We ran RPBE on Ta migration by the vacancy mechanism in Mo in Im-3m (path: the lowest for long-range travel, on Mo's site, paired with a vacancy of Mo) (remark: a rival form or path lies close; the same calculation in PBEsol missed its lab check) and found that its migration volume (positive if pressure raises the barrier) is 0.3 Å³, its lowest slope of migration energy vs. tensile biaxial strain in the (110) plane among hop orientations is -48 meV/%, its strain derivative of the migration barrier for biaxial strain in the (110) plane (tensile positive), maximum over orientations is 41 meV/%, its lowest (signed) strain coefficient of the migration energy among orientations, under uniaxial tension along [100] is -3 meV/% and its (∂E$_{m}$/∂ε)_max over orientations, uniaxial stress along [100], tension positive is -1 meV/%.